Computed values

1. Sr3SiO5 [P4/ncc], Sr-site Ag (Ag_Sr) (6-fold site), 1-in-12 replacement: r2SCAN-L (remark: doubtful: it includes the strain energy of another functional's geometry) substitutional energy 6.15 eV
2. β′-Mg9Si5, Si-site Zn (Zn_Si) (site 2 of 3), 1-in-10 replacement: r2SCAN substitutional energy 0.77 eV
3. La8AsTe4S3 [R-3m], S-site O (O_S), 1-in-6 replacement: r2SCAN substitutional energy -0.04 eV
4. Ta3Cr8Ga [P3m1], Mo substituting for Cr (site 2 of 4), 1 in 24: HSE06 (remark: doubtful: it includes the strain energy of another functional's geometry) substitutional energy -0.64 eV
5. stannite Cu2ZnGeSe4 [I-42m], V substituting for Cu, 1 in 8: PET-OMat-S (machine-learned potential) substitutional energy 0.57 eV
6. Mo7Ta [R-3m], Mo-site W (W_Mo) (site 2 of 4), 1-in-28 replacement: TM (remark: doubtful: it includes the strain energy of another functional's geometry) substitutional energy 0.02 eV
7. Pt3VS8 [P-3m1], Pt-site Fe (Fe_Pt) (site 1 of 2), 1-in-9 replacement: rVV10 substitutional energy 0.25 eV
8. CdI2-type HfTe2, Hf-site Zn (Zn_Hf), 1-in-9 replacement: SevenNet-l3i5 (machine-learned potential) (remark: doubtful: it includes the strain energy of another functional's geometry) substitutional energy 2.17 eV
9. HgZnC4N4Se4 [I-4], B substituting for C, 1 in 8: r2SCAN+rVV10 (remark: doubtful: it includes the strain energy of another functional's geometry) substitutional energy 0.67 eV
10. CuLa3GeS7 [P6_3], S-site P (P_S) (site 2 of 3), 1-in-14 replacement: r2SCAN+D3(BJ)-ATM substitutional energy 2.96 eV
11. Ru4YP2 [P4_2/mnm], Ru-site Fe (Fe_Ru), 1-in-16 replacement: PBEsol substitutional energy 0.00 eV
12. cubic TiS2 [Fd-3m], Ta substituting for Ti, 1 in 16: PET-OMat-S (machine-learned potential) substitutional energy 0.49 eV
13. Ag2GeSeTe2 [Cm], Ge-site B (B_Ge), 1-in-6 replacement: r2SCAN substitutional energy 1.09 eV
14. GaNi14Ta [P4/mmm], Ni-site Fe (Fe_Ni) (site 1 of 5), 1-in-28 replacement: r2SCAN+rVV10 (remark: doubtful: it includes the strain energy of another functional's geometry) substitutional energy -0.72 eV
15. Cu3SrSi2 [P6_3/mmc], Si-site As (As_Si), 1-in-12 replacement: LDA (remark: doubtful: it includes the strain energy of another functional's geometry) substitutional energy -0.26 eV
16. MoCuO4-III, Cu-site Re (Re_Cu), 1-in-4 replacement: r2SCAN+rVV10 (remark: not the ground state; doubtful: it includes the strain energy of another functional's geometry) substitutional energy -1.17 eV
17. MoWNbSe6 [Cm], Se-site N (N_Se) (site 3 of 6), 1-in-18 replacement: r2SCAN+D3(BJ) substitutional energy 1.27 eV
18. GaNiCr4S8 [I-4m2], S-site As (As_S) (next to 3 Cr and 1 Ni), 1-in-16 replacement: PET-OMat-S (machine-learned potential) substitutional energy 1.53 eV
19. Mo4V3 [R-3], Mo-site Re (Re_Mo) (next to 2 Mo and 6 V), 1-in-16 replacement: HSE06 substitutional energy -0.89 eV
20. gray As, substitutional Si atom (Si_As), 1-in-54 replacement: r2SCAN+rVV10 (remark: doubtful: it includes the strain energy of another functional's geometry) substitutional energy 0.06 eV
21. Zr5BSn3 [P63/mcm], In substituting for Sn, 1 in 12: HSE06 (remark: doubtful: it includes the strain energy of another functional's geometry) substitutional energy 0.82 eV
22. 2H-YCuO2 [P63/mmc], In substituting for Cu, 1 in 8: SevenNet-l3i5 (machine-learned potential) substitutional energy 0.30 eV
23. Sn2Li2Se3 [P-1], Sn-site Ga (Ga_Sn), 1-in-10 replacement: HSE06 (remark: doubtful: it includes the strain energy of another functional's geometry) substitutional energy 0.70 eV
24. chalcopyrite InCuSe2, Cu-site Hg (Hg_Cu), 1-in-8 replacement: vdW-DF3-opt1 (remark: doubtful: it includes the strain energy of another functional's geometry) substitutional energy 0.92 eV
25. In3Ga2As2Sb3 [F222], Zn substituting for In (next to 4 As), 1 in 9: PBEsol substitutional energy 0.38 eV
26. ordered ZnS0.75Se0.25 [R3m], Zn-site Cu (Cu_Zn) (site 3 of 4), 1-in-16 replacement: r2SCAN substitutional energy 1.90 eV
27. NiYB4 [I4/mmm], B-site C (C_B) (3-fold site), 1-in-16 replacement: r2SCAN substitutional energy 0.86 eV
28. NbSr2N3 [C2/c], Nb-site Hf (Hf_Nb), 1-in-4 replacement: MACE-MPA-0 (machine-learned potential) substitutional energy -0.10 eV
29. MgTi2O4 [R3m], N substituting for O (site 4 of 4), 1 in 16: r2SCAN substitutional energy 2.33 eV
30. Ta3N5 [Cmcm], Ta-site Zr (Zr_Ta) (site 2 of 2), 1-in-18 replacement: r2SCAN substitutional energy 0.60 eV
31. VHf2CN2 [P3m1], Hf-site Ti (Ti_Hf) (next to 6 N), 1-in-8 replacement: HSE06 (remark: doubtful: it includes the strain energy of another functional's geometry) substitutional energy -0.22 eV
32. ordered In0.625Al0.375As [Cm], Al-site Fe (Fe_Al) (site 2 of 3), 1-in-6 replacement: SevenNet-0 (machine-learned potential) substitutional energy 2.18 eV